Formula & Space group & Case & Method & Remark & Result \\
\hline
a 5-atom Ag cluster on Rh(111) & - & lowest heaped or upright form & PBEsol & - & minimum Ag–Ag distance within the cluster 2.74 angstrom; shortest distance to a surface Rh atom 2.70 angstrom; Σq_Bader over the cluster atoms 0.25 e; sum of the Hirshfeld spin moments of the cluster atoms 0.0 μ_B; cluster–support adhesion energy, E_adh (gas-phase cluster fixed in the adsorbed geometry as reference, positive for binding) 7.90 eV \\
amorphous oxide of In and Ga in the atomic ratio 3:1 & - & O atom (bonded to 2 In and 1 Ga; 2.78 Å from the defect) at an O vacancy holding one H (charge +1; as H on metal; the missing O was bonded to 4 In; nearest metals In at 2.2 Å, In at 2.4 Å, In at 2.6 Å, In at 2.7 Å and Ga at 2.9 Å) & r2SCAN & not checked against measurements; a learned potential made the glass; without the cell's charged background, about 0.2 eV higher per unit of positive charge; with the core hole its sign may differ & O 1s XPS binding energy shift (initial-state approximation) referenced to the mean of all O sites in the defect-free film -0.09 eV; change in the atom's initial-state O 1s binding energy on introducing the defect 0.16 eV \\
α-cristobalite SiO2(101) with 4.9 single silanols per nm² & - & band of the Si-O stretch of OH bonded to Hf and Si (one mode per cell) at the reacting site before the step O-HfI3* + H → O-HfI2* + HI (earlier: HfI4 binds at O-H and loses I as HI), 1.6 nm² cell & r²SCAN+rVV10 & not checked against measurements; less sure, as it couples to atoms that were held & infrared intensity per cell for polarization perpendicular to the surface 45 km/mol \\
AlAs & F-43m, no. 216 & substitutional Fe on the Al site at the Al-core 90° Shockley partial, Burgers vector 1/6⟨112⟩, line along ⟨110⟩, glide plane (111), core structure: glide set, with the double-period reconstruction, one defect per 16.1 Å of line & HSE06 on r²SCAN geometries & not checked against measurements & ground-state charge of the core-segregated defect with EF at the middle of the band gap 1 e; lowest-formation-energy charge state in the bulk crystal, EF at midgap -1 e; ε(0/-1) − E_VBM in the bulk 0.82 eV \\
Si0.5Ge0.5(100) with Si–OH and Ge–H on every dimer, alternating sides along the dimer row & - & Si atom (in SiH3; bonded to 3 H, and to O of the surface) of reacted Si2H6 (split into SiH3 (on Si) and H4OSi (with OH from the slab, with no bond to the surface)), 0.82 nm⁻² coverage & HSE06 ΔSCF on r²SCAN+rVV10 geometries & not checked against measurements; one random arrangement of the alloy; other products may be lower & ΔEB(Si 2p3/2) relative to Si coordinated by 3 H and one Si in Si2H6 gas -0.02 eV \\
2H-MoS2 (P63/mmc) with Fe on 4.17% of the Mo sites (7.7×10²⁰ cm⁻³) & - & bulk layered crystal, periodic array of neutral dopants, at the undoped r2SCAN+rVV10 lattice, third-lowest competing form, site symmetry mm2 & r²SCAN+rVV10 & not checked against measurements & relative energy versus the ground-state form with site point symmetry mm2 0.18 eV; average Fe nearest-neighbor distance 2.283 angstrom; smallest first-neighbour distance around iron 2.225 angstrom; largest first-shell Fe–neighbor separation 2.312 angstrom; Fe off-center displacement 0.24 angstrom \\
step HCl* → Cl* + H* on the Si-terminated TaSi2(10-12) surface with a Si precoverage of 5.9 nm⁻² & - & 1.53 nm² surface supercell & harmonic transition-state theory on r²SCAN+rVV10//rev-vdW-DF2 & the same calculation in rev-vdW-DF2 missed its lab check on clean surfaces' barriers; the search may have missed a lower arrangement of the layer & log₁₀ of the forward rate constant kf (s⁻¹) at 200 °C 10.7; log₁₀ of the forward rate constant kf (s⁻¹) at 300 °C 10.8; log₁₀ of the forward rate constant kf (s⁻¹) at 400 °C 10.9; log10 kb (s⁻¹ per site, unit coverages) at 300 °C 0.1; log10 γ at 300 °C, γ = reaction probability per gas-surface collision -0.8 \\
amorphous oxide of Ga and Zn in the atomic ratio 1:1 & - & O atom (bonded to 1 Ga and 3 Zn; 3.42 Å from the defect) at interstitial H (charge -1; as H on metal; nearest metals Ga at 1.6 Å, Zn at 2.2 Å, Ga at 2.5 Å, Zn at 2.9 Å and Zn at 3.0 Å) & r2SCAN & such values missed their lab check; a learned potential made the glass; usually not the lowest form at this charge & C_Q(¹⁷O) -3.84 MHz; electric field gradient asymmetry parameter 0.57 \\
4H-CSi & P63mc, no. 186 & fluorine interstitial defect paired with a magnesium substitutional on silicon, 4H polytype, charge 0, Cs symmetry, local vibrational mode: the 6th highest of 6, in a phonon gap & r2SCAN & - & squared amplitude of the normalized mass-weighted eigenvector on a C atom 1.45 Å from the defect F 0.29; fraction of the mode's kinetic energy localized on the defect's Mg atom 0.25; squared amplitude of the normalized mass-weighted eigenvector on a C atom 2.17 Å from the defect Mg 0.10; fraction of the mode's kinetic energy localized on the defect's F atom 0.10; polar angle θ of the displacement relative to c (defect Mg) 22 ° \\
bare WC(0001), ending in W & - & ordered monolayer of the phosphonic acid C8H19O3P (R-PO(OH)2 → RPO3H* + ½ H2, R = octyl), surface density 3.42 molecules per nm², 1 in each cell & optB88-vdW on rev-vdW-DF2 geometries & not checked against measurements & energy change per molecule on reaction of the gas with the uncoated surface (negative if energy is released) -3.52 eV \\
SiO2/Si(110) & - & Si dangling bond (backed by three Si, a centre of the Pb family) near the interface, 0.9 Å into the Si from interface 1, total charge 0, reaction: Si• + NH3 → Si-NH2 + H & r²SCAN+rVV10 & one path at one site in one model; the bonds that change differ from those named; the released atom ends up bonded, not free; the products have a lower arrangement; not checked against measurements & relative energy of the final state (zero: separated neutral dangling bond and NH3 gas molecule) 0.15 eV \\
zinc-blende GaAs & F-43m & Zn on Ga's site next to a vacancy of Ga, net spin 0 μB at charge -2 and 1 μB at charge -3 & HSE06 & the same atoms are lower as another defect; the spin is unsure; the pair isn't bound at some charges & generalized coordinate change ΔQ, charge states -2/-3 9.85 amu^½ Å; peak atomic displacement for the -2/-3 charge-state pair 0.87 angstrom \\
(110) rs-MgO/rs-ZnO SL & - & 2 and 2 cation planes in turn, stress-free, space group Pmmn, pseudocubic axes a ≤ b, single domain at 0 K and fixed strain & r²SCAN+rVV10 with PBEsol's Born charges and ε∞ & not checked against measurements; r2SCAN+rVV10 misses the rise in permittivity seen in real (Be,Mg)O films & smallest eigenvalue of the static dielectric tensor 13.7; middle eigenvalue of the static dielectric tensor 14.3; maximum static dielectric eigenvalue ε_max 16.2 \\
amorphous oxide of Ga and Zn in the atomic ratio 2:1 & - & O atom (bonded to 1 Ga and 2 Zn; 2.78 Å from the defect) at an O vacancy holding two H (charge +2; as one H on metal and a hydroxyl; the missing O was bonded to 2 Ga and 1 Zn; nearest metals Ga at 1.8 Å, Ga at 1.9 Å, Zn at 3.2 Å, Ga at 3.4 Å and Ga at 3.5 Å) & LAK on r²SCAN geometries & such values missed their lab check; a learned potential made the glass & C_Q(¹⁷O) 4.53 MHz \\
H2O adsorbed on Si-terminated IrSi(011) (axes b < a < c) precovered with 5.1 OH per nm² & - & 1.57 nm² surface supercell & optB88-vdW//rev-vdW-DF2 & the same calculation in rev-vdW-DF2 missed its lab check on clean surfaces & surface binding energy of the adsorbate, Eb (negative if bound) -0.74 eV \\
Al3As4In & P-43m, no. 215 & fluorine interstitial defect, ordered structure, atoms exchanged with the bulk elements & r²SCAN with HSE06 band edges & a lower state may be missing; not checked against measurements & formation energy (EF = Eg/2) -3.13 eV; energetically most favorable charge state, Fermi level halfway between VBM and CBM -1 e \\